Simulation summary

When the band of the symmetric C-H stretch of CH2 bonded to C and three Ru (one mode per cell) at the reacting site after the step ZnEt2 → ZnEt* + Et* on bare Ru(0001) (1.0 nm² cell) is calculated with rev-vdW-DF2 (remark: the product may have lower forms), the d_avg of the bonds involved in the stretching mode is 1.164 Å.
We ran r2SCAN on HSE06 geometries on the N-H pair (N_O–H_i) in alpha-quartz GeO2 (space group P3_121) (charge +1, spin 1/2, about C1 symmetry, nucleus: O with 2 Ge at 1.74 to 1.75 Å, 3.27 Å from the atom with the most spin) and found that its CQ(¹⁷O) is -7.03 MHz and its net spin within the atom's Voronoi cell is 0.011 electrons.
When an O atom (bonded to 3 Ga; 2.48 Å from the defect) at interstitial H (charge -1; as H on metal; nearest metals Ga at 1.6 Å, Zn at 2.1 Å, Ga at 2.3 Å, Ga at 2.9 Å and Ga at 3.1 Å) in amorphous oxide of Ga and Zn in the atomic ratio 2:1 is calculated with LAK on r2SCAN geometries (remark: such values missed their lab check; a learned potential made the glass; usually not the lowest form at this charge; includes a lasting rearrangement of the glass), the C_Q(¹⁷O) is -4.23 MHz.
When the reaction Si-O + CH3OH → Si-OCH3 + H-O of one molecule with one Si-O bond in Zn2SiO4 with an amorphous structure (at the transition state, for one typical 1.65 Å Si–O bond, with the attacked Si bonded to 4 O and the leaving O to 1 Si and 2 Zn at 90° and 161° to the bond) is calculated with r2SCAN+rVV10 (remark: a learned potential made the glass; other bonds change too; the attacked bond doesn't fully break), the Bader effective charge of the Si being attacked is 3.20 e, the Bader charge on the leaving O atom is -1.48 e, the net Bader charge on the reacting molecule's O is -1.26 e and the partial charge (Bader) on the transferred H is 0.65 e.
When Re substituting for Si in zircon-type ZrSiO4 is calculated with DD-RSH-CAM, the zero-phonon line for hole capture in charge state 0 is 4.49 eV, the relaxation energy for hole capture in charge state 0 is 1.26 eV, the mean phonon energy Eph for capture of a hole by the 0 charge state is 87 meV, the lower bound on the Huang–Rhys factor S for hole capture in charge state 0 is 14.6, the classical barrier height Eb for nonradiative h⁺ capture at q = 0 is 2.06 eV and the peak emission energy Eem for hole capture at charge 0 (if radiative) is 3.22 eV.
We ran HISS on an O vacancy near the interface of ZrO2/SiO2 on the (001) surface of Si (3.7 Å deep in a-ZrO2, measured from interface 3, the 2nd SiO2/ZrO2 interface, 3-fold Zr-coordinated site) (remark: one site in one model; a lower structure may be missing; the same calculation in HSE06 missed its lab check) and found that its (+2/0) charge transition level above the Si VBM is 0.71 eV.
When a short-circuited Ru(0001)/HfO2(111)/Ru(0001) capacitor with a polar Pca2_1 film (6 cation planes thick, hcp Ru strained to fit the film, abrupt single-domain model, polarization counted from cubic fluorite, with 1 O added for each outermost cation at its top interface, polarized away from the top interface, at the interface that the polarization points toward) is calculated with r2SCAN+rVV10 (remark: not checked against measurements), the areal density of contacts between oxygen in the film and ruthenium in the electrode is 6.7 per nm², the shortest distance from a film oxygen atom to an electrode ruthenium atom is 2.05 Å, the mean interfacial bond length between film O and electrode Ru is 2.09 Å, the areal density of contacts between hafnium in the film and ruthenium in the electrode is 31.2 per nm², the shortest distance from a film hafnium atom to an electrode ruthenium atom is 2.99 Å and the mean interfacial bond length between film Hf and electrode Ru is 3.38 Å.
We ran PBEsol ΔSCF on r2SCAN geometries on the Cl-Ga pair (Cl_O–Ga_Zr) in monoclinic ZrO2 (space group P2_1/c) (charge -2, on the O site with 3 Zr at 2.05 to 2.16 Å, atom: Ga with 3 O at 1.89 to 2.24 Å, 1 Cl at 2.54 Å and 1 Zr at 2.87 Å, part of the defect) (remark: such values missed their lab check, which had only other elements) and found that its Ga 2p XPS chemical shift vs. Ga on the Zr site (q = -1) is -1.01 eV.
When a gain peak (mostly the bend of OH bonded to Si) in the infrared difference spectrum (after less before, reacting groups only, field normal to the surface, 20 cm-1 line width) of the step (O)2Hf(NEtMe)2* + H2O → (O)2Hf(NEtMe)(OH)* + HNEtMe (earlier: Hf(NEtMe)4 binds at O-H and loses NEtMe as HNEtMe, then the grafted group loses NEtMe as HNEtMe to another O-H) on a-SiO2 (4.1 OH/nm²) (lateral cell size 1.5 nm²) is calculated with r2SCAN+rVV10 (remark: such values missed their lab check in r2SCAN+rVV10; one small patch, and a learned potential made the glass; the product may have lower forms), the ν̃_harm is 1143 cm^-1.
When the reaction Ir(Cp)* → Ir(cyclo[CCHCHCHCH])* + H* on Ir(100) is calculated with harmonic transition-state theory on RPBE//rev-vdW-DF2 (remark: an adsorbate's ring lies on the surface, and has nearly left its metal), the log10 kb (s⁻¹ per site, unit coverages) at 300 °C is 4.8.
We ran r2SCAN on r2SCAN+rVV10 geometries on a t-HfO2 (101) slab in vacuum (P42/nmc, 6 cation layers) (indexed on a 3.6 × 3.6 × 5.2 Å cell, with 2 H2O taken up on each face, doped with 2 N for O and 1 O vacancy per 45 Å² cell, dopants in the second cation layer at the face with the lower vacuum level before doping) (remark: not checked against measurements; includes the doped film's leaving its phase; sensitive to the arrangement of H) and found that its Δ(ΔE_vac) on doping (higher minus lower vacuum-level face of the undoped film) is 0.18 eV.
We ran hybrid DFT (HSE06) on V_O + H near the interface of m-HfO2(001) on amorphous SiO2 (z = 2.0 Å into amorphous SiO2, with z = 0 at interface 1) (remark: one site in one model; a metastable level; includes a wider rearrangement of the stack; this method missed its lab check) and found that its height of the 0/-1 charge-state transition level above the valence band maximum of monoclinic HfO2 is 3.64 eV.
When Bi substituting for La in hexagonal La2O3 (charge +1, spin 1/2, about C3v symmetry, nucleus: O with 5 La at 2.53 to 2.77 Å, 3.15 Å from the atom with the most spin, mean of 3 alike) is calculated with hybrid DFT (HSE06) (remark: this charge is never the stable one), the isotropic hyperfine interaction with the oxygen-17 nucleus is -8.98 MHz, the electron–nuclear dipolar coupling constant T for ¹⁷O (A∥ = A_iso + 2T) is -9.28 MHz, the CQ(¹⁷O) is -1.04 MHz, the electric field gradient asymmetry parameter is 0.66, the net spin within the atom's Voronoi cell is 0.057 electrons and the atomic s spin population ρs (PAW sphere) is 0.001 electrons.
We ran hybrid DFT (HSE06) on the N-vacancy pair (N_O–v_Al) in theta-Al2O3 (charge 0, spin 1, on the Al site with 4 O at a mean 1.77 Å and the O site with 3 Al at a mean 1.83 Å, about Cs symmetry, nucleus: O with 3 Al at 1.76 to 1.89 Å, 2.35 Å from the atom with the most spin, mean of 2 alike) and found that its ¹⁷O HFC principal value Aii (lowest in magnitude) is -7.43 MHz, its ¹⁷O principal hyperfine coupling constant (middle by magnitude) is -8.58 MHz, its oxygen-17 hyperfine interaction tensor eigenvalue farthest from zero is -21.5 MHz and its core-polarization contribution to the ¹⁷O isotropic hyperfine coupling constant is 3.68 MHz.
We ran harmonic transition-state theory on RPBE//rev-vdW-DF2 on the reaction Ni(Me-amd)2* → Ni(CH3NC(CH3)NCH2)(Me-amd)* + H* on Al/Ni-terminated NiAl(110) precovered with 7.3 CH3 per nm² (1.64 nm² cell, Me-amd: N,N'-dimethylacetamidinate) (remark: the surface itself rearranges; a bond is so stretched that an adsorbate may be little more than its pieces; the layer rearranges into a higher form than its reference, and a lower one may exist; the barrier may be far too high, as the path may not begin at the reactant's lowest pose; may be too fast, as any rise to the separated fragments isn't counted; the reactant is unbound in this method, so this means little) and found that its log10 kf(200 °C) in s⁻¹ is -6.4, its log10 kf(300 °C) in s⁻¹ is -3.1 and its log10 kf(400 °C) in s⁻¹ is -0.8.
When the aqueous wet-etch step cleaving the Ta-N bond of TaO(OH)2-NHTaO(OH)2 with HO2⁻ as an intact O-O-bonded species, TaO(OH)2-NHTaO(OH)2 representing the oxidised surface of Ta nitride (plus 3 explicit H2O, etchant conc. 1 M, route beginning with attachment of the incoming group to the metal) is calculated with PBE0-D3(BJ)/SMD//B3LYP-D4 (remark: this method missed its lab check; in ωB97M-V/SMD it lies below a neighboring minimum, so is no barrier from that side; includes the metal's uptake of water; the metal may hold too few waters; forms with a further bridge, which can be much lower, were left out), the free energy of the third activated complex (H transfer) relative to the sum of the individual reactant free energies at 25 °C is -164.0 kJ/mol.